Computed values

ZrO2:Be (Pca2₁, 9.38% cation-site substitution, 4.69% of O sites vacant for charge balance), σ = 0, single SQS configuration, Zr29Be3O61 by r²SCAN (remark: not checked against measurements; a more distorted form of the stress-free polar phase is lower) -> average high-frequency dielectric constant ε∞ 4.76
tetragonal P42/nmc Hf0.5Zr0.5O2 with Sm substituting 12.5% of the cation sites and charge-compensating vacancies on 3.12% of the O sites, σ = 0, single SQS configuration, Hf14Zr14Sm4O62 by r2SCAN+rVV10 (remark: not checked against measurements; the tetragonal cell is distorted, and is tetragonal only on average; nearer to cubic than to tetragonal) -> average high-frequency dielectric constant ε∞ 4.84
monoclinic ZrO2 of space group P21/c doped with Y (6.25% of cation sites) and Ce (3.12% of cation sites), compensated by vacancies on 1.56% of O sites, σ = 0, single SQS configuration, Zr29Y2CeO63 by LDA (remark: not checked against measurements) -> average high-frequency dielectric constant ε∞ 5.30
iron-doped ZrO2, monoclinic P21/c polymorph, 6.25% cation-site substitution, 1.56% of O sites vacant as compensation, σ = 0, single SQS configuration, Zr30Fe2O63 by r²SCAN (remark: not checked against measurements) -> average high-frequency dielectric constant ε∞ 4.92
P21/c monoclinic phase of HfO2 with Al dopants on 6.25% of cation sites and V co-dopants on 6.25%, σ = 0, single SQS configuration, Hf28Al2V2O64 by GGA-PBEsol (remark: not checked against measurements) -> average high-frequency dielectric constant ε∞ 5.18
monoclinic (P21/c) ZrO2 with Al on 12.5% of the cation sites and F on 6.25% of the anion sites, stress-free, one quasi-random Zr28Al4O60F4 cell by HSE (remark: not checked against measurements) -> average high-frequency dielectric constant ε∞ 4.25
tetragonal P42/nmc HfO2 with La substituting 12.5% of the cation sites and charge-compensating vacancies on 3.12% of the O sites, on a (111) polar-phase template at 0% epitaxial strain, in its own energetically favored orientation, one Hf28La4O62 quasirandom configuration by GGA-PBEsol (remark: not checked against measurements; the tetragonal cell is distorted, and is tetragonal only on average; nearer to cubic than to tetragonal) -> average high-frequency dielectric constant ε∞ 5.08
Hf0.5Zr0.5O2:Gd (Pca2₁, 18.8% cation-site substitution, 4.69% of O sites vacant for charge balance), σ = 0, single SQS configuration, Hf13Zr13Gd6O61 by r²SCAN (remark: not checked against measurements; the polar phase is strongly distorted; a more distorted form of the stress-free polar phase is lower) -> average high-frequency dielectric constant ε∞ 4.67
Hf0.5Zr0.5O2 in the polar orthorhombic Pca2_1 structure with Gd replacing 6.25% and Ga replacing 6.25% of the cations, charge-balanced by vacancies on 3.12% of the O sites, σ = 0, single SQS configuration, Hf14Zr14Gd2Ga2O62 by LDA (remark: not checked against measurements) -> average high-frequency dielectric constant ε∞ 5.19
tetragonal (P42/nmc) ZrO2 with Ge on 6.25% of the cation sites, clamped to the polar phase's (001) plane at -1% biaxial strain, in its own lowest orientation, one quasi-random Zr30Ge2O64 cell by r²SCAN (remark: not checked against measurements) -> average high-frequency dielectric constant ε∞ 4.99
HfO2 in the polar orthorhombic Pca2_1 structure with Gd replacing 12.5% and Ge replacing 6.25% of the cations, charge-balanced by vacancies on 3.12% of the O sites, σ = 0, single SQS configuration, Hf26Gd4Ge2O62 by GGA-PBEsol (remark: not checked against measurements) -> average high-frequency dielectric constant ε∞ 4.98
Ce-doped tetragonal Hf0.5Zr0.5O2 (P42/nmc) with 12.5% of the cation sites substituted, on a (001) polar-phase template at -2% epitaxial strain, in its own energetically favored orientation, one Hf14Zr14Ce4O64 quasirandom configuration by GGA-PBEsol (remark: not checked against measurements) -> average high-frequency dielectric constant ε∞ 5.74
Ce-doped tetragonal Hf0.5Zr0.5O2 (P42/nmc) with 6.25% of the cation sites substituted, on a (001) polar-phase template at -3% epitaxial strain, in its own energetically favored orientation, one Hf15Zr15Ce2O64 quasirandom configuration by r²SCAN (remark: not checked against measurements) -> average high-frequency dielectric constant ε∞ 5.04
monoclinic (P21/c) ZrO2 with La on 3.12% of the cation sites, Ga on 3.12% of the cation sites and compensating vacancies on 1.56% of the O sites, stress-free, one quasi-random Zr30LaGaO63 cell by GGA-PBEsol (remark: not checked against measurements) -> average high-frequency dielectric constant ε∞ 5.26
monoclinic (P21/c) Hf0.5Zr0.5O2 with Gd on 3.12% of cation sites and F on 1.56% of anion sites, σ = 0, single SQS configuration, Zr16Hf15GdO63F by LDA (remark: not checked against measurements) -> average high-frequency dielectric constant ε∞ 5.09
t-phase Hf0.5Zr0.5O2 (space group P42/nmc), on a (111) polar-phase template at -3% epitaxial strain, in its own energetically favored orientation, one Hf16Zr16O64 quasirandom configuration by GGA-PBEsol (remark: not checked against measurements; the tetragonal cell is distorted, and is tetragonal only on average) -> average high-frequency dielectric constant ε∞ 5.05
P21/c monoclinic phase of Hf0.5Zr0.5O2 with La dopants on 6.25% of cation sites and Ta co-dopants on 6.25%, σ = 0, single SQS configuration, Hf14Zr14La2Ta2O64 by r2SCAN+rVV10 (remark: not checked against measurements) -> average high-frequency dielectric constant ε∞ 4.79
tetragonal P42/nmc Hf0.25Zr0.75O2 with Ba substituting 6.25% of the cation sites and charge-compensating vacancies on 3.12% of the O sites, σ = 0, single SQS configuration, Zr23Hf7Ba2O62 by r²SCAN (remark: not checked against measurements; the tetragonal cell is distorted, and is tetragonal only on average) -> average high-frequency dielectric constant ε∞ 4.91
monoclinic (P21/c) ZrO2 with In on 6.25% of the cation sites and Ta on 6.25% of the cation sites, stress-free, one quasi-random Zr28In2Ta2O64 cell by r2SCAN+rVV10 (remark: not checked against measurements) -> average high-frequency dielectric constant ε∞ 4.91
tetragonal P42/nmc ZrO2 with Ga substituting 6.25% of the cation sites and charge-compensating vacancies on 1.56% of the O sites, on a (111) polar-phase template at +3% epitaxial strain, in its own energetically favored orientation, one Zr30Ga2O63 quasirandom configuration by r2SCAN+rVV10 (remark: not checked against measurements; the tetragonal cell is distorted, and is tetragonal only on average) -> average high-frequency dielectric constant ε∞ 4.94
tetragonal (P42/nmc) Hf0.5Zr0.5O2 with La on 6.25% of the cation sites and F on 3.12% of the anion sites, stress-free, one quasi-random Hf15Zr15La2O62F2 cell by GGA-PBEsol (remark: not checked against measurements) -> average high-frequency dielectric constant ε∞ 5.27
Ge-doped tetragonal Hf0.5Zr0.5O2 (P42/nmc) with 6.25% of the cation sites substituted, on a (111) polar-phase template at +3% epitaxial strain, in its own energetically favored orientation, one Hf15Zr15Ge2O64 quasirandom configuration by r²SCAN (remark: not checked against measurements; the tetragonal cell is distorted, and is tetragonal only on average) -> average high-frequency dielectric constant ε∞ 4.78
tetragonal P42/nmc ZrO2 with La substituting 18.8% of the cation sites and charge-compensating vacancies on 4.69% of the O sites, σ = 0, single SQS configuration, Zr26La6O61 by r²SCAN (remark: not checked against measurements; the tetragonal cell is distorted, and is tetragonal only on average; nearer to cubic than to tetragonal) -> average high-frequency dielectric constant ε∞ 4.89
tetragonal P42/nmc ZrO2 with Tb substituting 6.25% of the cation sites and charge-compensating vacancies on 1.56% of the O sites, σ = 0, single SQS configuration, Zr30Tb2O63 by r2SCAN+rVV10 (remark: not checked against measurements) -> average high-frequency dielectric constant ε∞ 5.05
tetragonal P42/nmc Hf0.5Zr0.5O2 with Mg substituting 3.12% of the cation sites and charge-compensating vacancies on 1.56% of the O sites, on a (111) polar-phase template at +3% epitaxial strain, in its own energetically favored orientation, one Zr16Hf15MgO63 quasirandom configuration by GGA-PBEsol (remark: not checked against measurements; the tetragonal cell is distorted, and is tetragonal only on average) -> average high-frequency dielectric constant ε∞ 5.21
P21/c monoclinic phase of Hf0.5Zr0.5O2 with La dopants on 12.5% of cation sites and Nb co-dopants on 12.5%, σ = 0, single SQS configuration, Hf12Zr12La4Nb4O64 by GGA-PBEsol (remark: not checked against measurements) -> average high-frequency dielectric constant ε∞ 5.35
tetragonal P42/nmc HfO2 with Ca substituting 3.12% of the cation sites and charge-compensating vacancies on 1.56% of the O sites, σ = 0, single SQS configuration, Hf31CaO63 by r2SCAN+rVV10 (remark: not checked against measurements) -> average high-frequency dielectric constant ε∞ 4.70
tetragonal (P42/nmc) HfO2, clamped to the polar phase's (011) plane at -1% biaxial strain, in its own lowest orientation by r2SCAN+rVV10 (remark: not checked against measurements; the tetragonal cell is distorted, and is tetragonal only on average) -> average high-frequency dielectric constant ε∞ 4.72
tetragonal (P42/nmc) Hf0.5Zr0.5O2 with Nd on 12.5% of the cation sites and compensating vacancies on 3.12% of the O sites, stress-free, one quasi-random Hf14Zr14Nd4O62 cell by r²SCAN (remark: not checked against measurements; the tetragonal cell is distorted, and is tetragonal only on average) -> average high-frequency dielectric constant ε∞ 4.82
t-ZrO2 (space group P42/nmc) with 6.25% Al on cation sites, 1.56% compensating V_O and 1.56% uncompensated V_O, each per O site, σ = 0, single SQS configuration, Zr30Al2O62 by r²SCAN (remark: not checked against measurements) -> average high-frequency dielectric constant ε∞ 5.16
tetragonal (P42/nmc) HfO2 with Y on 12.5% of the cation sites and Ta on 12.5% of the cation sites, stress-free, one quasi-random Hf24Y4Ta4O64 cell by HSE (remark: not checked against measurements; the tetragonal cell is distorted, and is tetragonal only on average) -> average high-frequency dielectric constant ε∞ 4.45
tetragonal (P42/nmc) Hf0.5Zr0.5O2 with Y on 6.25% of the cation sites and compensating vacancies on 1.56% of the O sites, clamped to the polar phase's (001) plane at +1% biaxial strain, in its own lowest orientation, one quasi-random Hf15Zr15Y2O63 cell by GGA-PBEsol (remark: not checked against measurements; the tetragonal cell is distorted, and is tetragonal only on average) -> average high-frequency dielectric constant ε∞ 5.21